At the HSE06 hybrid DFT level, interstitial W in monoclinic HfO2 (P21/c) (net spin 0 μB at charge +2 and 1 μB at charge +1) (remark: the host also self-traps holes; such energies were too low in their lab check) shows a vertical transition energy for radiative hole capture, initial charge state +1 of 2.62 eV and a vertical photoionization energy for hole emission from charge state +2 of 5.30 eV.